formula, system, method, remark, result
"Si(100)-(2×1), with one F on each dimer atom", "etch step F2(g) → F (on a further Si and a further Si) + F (on its neighbour Si), with the surface's Si-Si parted (the first reaction of F2 near the Si-Si dimer bond of (*Ge)(*Si)(*SiF)SiF; Ge in place of one of the site's Si neighbours), 1.18 nm² cell", HSE06-D3(BJ)//r²SCAN+rVV10, not checked against measurements, ΔE_ads before reaction (negative if bound) 0.02 eV; ΔE from the separated reactants to the product -6.45 eV
a-SiO2 with 4.1 OH/nm², "etch step (*O)2Si(OH)2 + HF(g) → (*O)2SiF(OH) + H2O(g) (HF replacing OH, with a neighbouring group of the surface as the proton's relay), reactant-state bonds at one Si centre: r(Si–O) = 1.60/1.63/1.64/1.64 Å, cell area = 1.45 nm²", HSE06-D3(BJ)//r²SCAN+rVV10, "not checked against measurements; one patch of a glass that a learned potential made; one site of one small amorphous model; the surface is metastable, as it has a lower form", "ΔE_ads before reaction (negative if bound) -0.74 eV; net reaction energy including product desorption, relative to the separated reactants -0.04 eV; best-site net reaction energy including product desorption, relative to the separated reactants -0.27 eV; reaction energy from the separated reactants to the adsorbed products, before desorption -0.20 eV"